First-principles data

| Formula | Space group | Case | Method | Remark | Result | experiment |
|---|---|---|---|---|---|---|
| PtRu₂Ti₃ | No. 123 | (101) facet, 11.7 Å thick film | HSE | doubtful: it includes the strain energy of another functional's geometry | surface energy σ 2.52 J m⁻² | - |
| V₃C | No. 59 | (100) facet, 10.4 Å thick film | TM | doubtful: it includes the strain energy of another functional's geometry | surface energy σ 3.09 J m⁻² | - |
| TaRu2Ge | I4/mmm | (100) surface, 10.3 Å film | HSE | - | work function φ 4.61 eV | - |
| GaAgSe₂O₈ | No. 12 | - | r²SCAN | - | enthalpy of formation -0.92 eV per atom | - |
| TiY₈ | - | (100) slab, film thickness ~10 Å, {110}-oriented with respect to the parent cubic axes | DFT-LDA | - | density of electronic states g(E) within roughly 0.2 eV on either side of the Fermi level 1.734 states/eV per atom | - |
| VCsSe₂ | No. 15 | - | DFT-LDA | - | density of electronic states g(E) within roughly 0.2 eV on either side of the Fermi level 0.664 states/eV per atom; spin polarization ratio near the Fermi energy -47.84 %; maximum spin magnetic moment on a single atom 0.764 μ_B | - |
| Sn₃VSSe₇ | No. 6 | - | HSE06+D3(BJ) | - | magnetization M 0.08 μB per atom | - |
| W2B | I4/mcm | Nb substituting for W, 1 in 16 | HSE | - | density of electronic states g(E) within roughly 0.4 eV on either side of the Fermi level 0.406 states/eV per atom | - |
| AuPd | No. 12 | neutral Au vacancy, Pd-rich limit, 36-atom supercell | MACE-MPA-0 (machine-learned potential) | - | E_f 1.07 eV | - |
| US₂O₉ | No. 2 | - | MACE-MPA-0 (machine-learned potential) | - | enthalpy of formation -2.01 eV per atom | - |
| CaYPd5Si2 | P4/mmm | neutral Pd interstitial, 36-atom cell, from the pure elements | PET-OMAD-S (machine-learned potential) | - | E_f 1.72 eV | - |
| Pt2ZnAu | C2/c | - | PET-OMAD-S (machine-learned potential) | - | mean atomic volume 15.1 Å^3/atom | - |
| η-Fe₅Si₃ | - | Ir at the Fe position (8-fold site), 1-in-20 replacement | HISS | - | density of electronic states g(E) within roughly 0.4 eV on either side of the Fermi level 0.201 states/eV per atom; spin polarization ratio near the Fermi energy -12.03 %; total spin magnetic moment of the cell 40.62 μ_B; maximum spin magnetic moment on a single atom 2.692 μ_B | - |
| Co2ZrSi2 | I4/mmm | - | N12 | - | density of electronic states g(E) within roughly 0.4 eV on either side of the Fermi level 0.593 states/eV per atom | - |
| GaSF | P3m1 | sheet, 1 layer | r²SCAN+D3(BJ) | doubtful | ionization energy 7.37 eV | - |
| AgTaS₂ | No. 194 | (101̄0) facet, 14.2 Å thick film | HSE | - | theoretical energy band gap 0.00 eV | - |
| Ni3Ge | I4/mmm | (100) surface, 3.6 Å film | HSE | doubtful: it includes the strain energy of another functional's geometry | surface energy σ 1.95 J m⁻² | - |
| Cr₁₆Si₂Al₉ | No. 42 | widely separated impurity pair | GAM | - | density of electronic states g(E) within roughly 0.4 eV on either side of the Fermi level 0.843 states/eV per atom | - |
| CdZn3STe3 | Pm | Au substituting for Cd, 1 in 4 | r²SCAN | - | lattice parameter a 7.009 Å; unit-cell parameter b 4.242 Å; cell length c 7.369 Å; avg. dopant–NN distance (4 neighbors) 2.643 Å; atomic volume change ΔΩ/Ω0 -1.084 % | - |
| PdHf₂Ge₂ | No. 127 | (100) facet, 13.1 Å thick film | HSE | doubtful: it includes the strain energy of another functional's geometry | surface energy σ 1.91 J m⁻² | - |
| Cd2SSe | P-4m2 | P substituting for Se, 1 in 8 | HSE | - | theoretical energy gap between occupied and unoccupied states 0.000 eV | - |
| In₃AuSr₂ | No. 8 | (010) facet, 7.3 Å thick film | HSE | - | theoretical energy band gap 0.00 eV | - |
| InAlGe₂O₇ | No. 74 | - | MACE-MPA-0 (machine-learned potential) | - | maximum zone-centre phonon frequency ω_max of the modelled cell 892.3 cm^-1 | - |
| ordered Na₀.₈Li₀.₂I | No. 71 | (001) facet, 11.2 Å thick film | WC | doubtful: it includes the strain energy of another functional's geometry | surface energy σ 0.25 J m⁻² | - |
| RhCs₃F₆ | No. 148 | neutral Rh self-interstitial, 30-site supercell, all Δμ = 0 relative to the elemental phases | HSE | doubtful: it includes the strain energy of another functional's geometry | E_f 4.11 eV | - |
| Zn₂CdSTe₂ | No. 21 | - | optB88-vdW | - | theoretical energy gap between occupied and unoccupied states 0.000 eV | - |
| Pb₅Sn₃Ru | No. 38 | - | DFT-LDA | - | density of electronic states g(E) within roughly 0.4 eV on either side of the Fermi level 0.596 states/eV per atom | - |
| Ga₂O₃ | No. 60 | (100) facet, 11.0 Å thick film | HISS | - | theoretical smallest valence-to-conduction band gap at the same k-point 5.114 eV | bulk Ga2O3 (β, C2/m): smallest direct gap 4.9 eV (ARPES) |
| BiTeS | No. 12 | (110) facet, 12.3 Å thick film | r²SCAN | - | work function φ 4.36 eV | - |
| Zn₃Ni₂PtZr₃ | No. 189 | - | SevenNet-0 (machine-learned potential) | - | elastic stiffness c44 30.69 GPa; VRH Poisson's ratio 0.426; vL (polycrystal) 4.376 km/s; speed of sound (shear waves, polycrystal) 1.568 km/s; Debye temperature from elastic constants 208.9 K | - |
| BiPd₂Ca₂ | - | (100) slab, film thickness ~8 Å, plane indexed on the ordered lattice, Sr replacing the outermost Ca atoms | r²SCAN | - | work function φ 2.38 eV | - |
| Zn₂CaSrCl₈ | No. 82 | - | MS0 | - | average electron effective mass 0.45 mₑ | - |